| Crystal | Space group | System | Theory | Result |
|---|---|---|---|---|
| Ra2CrWO6 | C2/m | - | r²SCAN+U+rVV10 | density ρ 9.26 g/cm^3 |
| MnHfO3 | Cmcm | - | r²SCAN+U | maximum atomic magnetic moment μ_max 4.07 μ_B; magnetization 0.00 T; magnetic energy difference ΔE = E_other − E_FM (lowest-energy other order) -51.7 meV per magnetic atom |
| LuBiF6 | P312 | - | HSE06 | calculated direct band gap 6.90 eV; density ρ 5.59 g/cm^3; energy relative to the most stable decomposition products 50 meV per atom |
| SrLu2Al2O7 | I4/mmm | - | PBE0 | calculated band gap E_g 6.58 eV |
| TiRu2Os3Al4 | R-3m | - | r2SCAN | density ρ 11.30 g/cm^3; energy relative to the most stable decomposition products 21 meV per atom; E_coh 6.23 eV atom⁻¹; density of states at the Fermi level 0.74 per eV per atom |
| CuSi2P3 | Imm2 | - | r2SCAN | formation energy from the elements -0.27 eV atom⁻¹ |
| NaMnCl3 | Pnma | - | r²SCAN+U | maximum atomic magnetic moment μ_max 4.49 μ_B; magnetization 0.00 T; magnetic energy difference ΔE = E_other − E_FM (lowest-energy other order) -28 meV per magnetic atom |
| FePdPt2O6 | Cmmm | - | r²SCAN+U | formation energy from the elements -0.94 eV atom⁻¹ |
| SnClF3 | P4/nmm | - | r²SCAN+rVV10 | density ρ 3.88 g/cm^3; energy relative to the most stable decomposition products 2 meV per atom; E_coh 3.80 eV atom⁻¹ |
| TiRuSn4 | P6222 | - | r2SCAN | formation energy from the elements -0.18 eV atom⁻¹ |
| BaCoF4 | I-42m | - | PBEsol+U+V (U and V by linear response) | maximum local magnetic moment (PBEsol+U+V) 2.47 μ_B |
| Ba3Eu2O5Br | Pmmm | - | r²SCAN+rVV10 | density ρ 5.96 g/cm^3; E_coh 5.40 eV atom⁻¹; density of states at the Fermi level 0.68 per eV per atom |
| CrAsS | P213 | - | r²SCAN+rVV10 | maximum atomic magnetic moment μ_max 2.84 μ_B; magnetization 0.67 T; magnetic energy difference ΔE = E_other − E_FM (lowest-energy other order) 67 meV per magnetic atom |
| TlPb2SbTe4 | R-3m | - | r2SCAN | magnetization M 0.00 μB/atom |
| YMoB4 | Pbam | - | r2SCAN | density ρ 5.96 g/cm^3; energy relative to the most stable decomposition products -41 meV per atom; E_coh 6.43 eV atom⁻¹ |
| corundum-type Cr2O3 | - | j: 1.0, double counting: following, kelvin: 600 | PBEsol+DMFT at 600 K with J = 1 eV | magnetic-ion character at the poorer band edge in DMFT, set to 0 if gapless or if a wide band determines the gap 81 % |